Calculated properties

r2SCAN gives Mo15N16 (space group Cm, monoclinic) a formation enthalpy of -0.50 eV per atom. r2SCAN+rVV10 gives the (110) Ga2SiS surface (space group I-42d, tetragonal) a specific surface energy of 0.89 J m-2. RPBE gives Sb3Se4 (space group R-3m, rhombohedral) (face: (0 0 1)) (remark: on (0001)) an E_pzc from RPBE of -0.37 V and a RPBE electric double-layer capacitance of 12.5 μF/cm². r2SCAN gives YBi15Zr16O56 (space group R-3m) a formation enthalpy of -2.64 eV per atom.